First-principles data

[DFT (r2SCAN)] Sc3Ga2Al3P8 in Cmm2, +0.8% biaxial strain in the (001) plane: unit-cell parameter a = 7.976 angstrom, unit-cell parameter b = 7.980 angstrom, unit-cell parameter c = 11.38 angstrom, mass per unit volume = 2.766 g/cm³, ⟨d_NN⟩ = 2.417 angstrom, d_min(Al–first shell) = 2.382 angstrom
[PET-OMat-S (machine-learned potential)] SnCd3Se4 in Cmmm: atomic volume = 24.7 Å3/atom